Within r2SCAN+rVV10, Ta4Nb3N7 (P-6m2) is found to have an E_form of -1.42 eV atom⁻¹.
Within PET-OMAD-S (machine-learned potential), Ti2MoWAg6Al6 (Fmmm) is found to have an E_form of 0.12 eV atom⁻¹.
Within PBEsol, Zr3GaO (Cmcm) is found to have an E_form of -1.46 eV atom⁻¹.
Within LDA, Tl2MnBr6 (Fm-3m) is found to have an E_form of -0.94 eV atom⁻¹.
Within optPBE-vdW, Co2Pt2Ni7 (C2/m) (remark: doubtful: it includes the strain energy of another functional's geometry) is found to have an E_form of -0.02 eV atom⁻¹.
ordered Sn0.5Ge0.25Si0.25 (I212121) was studied in r2SCAN+SOC (remark: doubtful: it includes the strain energy of another functional's geometry), where its E_form equals 0.09 eV atom⁻¹.
Hf6Co4Si3Ge3 (Amm2) was studied in r2SCAN, where its E_form equals -0.72 eV atom⁻¹.
Within MACE-MPA-0 (machine-learned potential), Ta3Mo (P4/nmm) is found to have an E_form of -0.11 eV atom⁻¹.
La2Pt3AgSi4 (P-4m2) was studied in vdW-DF3-opt2, where its E_form equals -0.97 eV atom⁻¹.
Within rVV10, GeTiTe3 (R-3) is found to have an E_form of -0.34 eV atom⁻¹.
Cr8Rh (I4/mmm) was studied in HSE06 (remark: doubtful: it includes the strain energy of another functional's geometry), where its E_form equals 0.98 eV atom⁻¹.
Within PET-MAD-S 1.6 (machine-learned potential), ordered In0.8Ga0.2N (I4/m) is found to have an E_form of 0.03 eV atom⁻¹.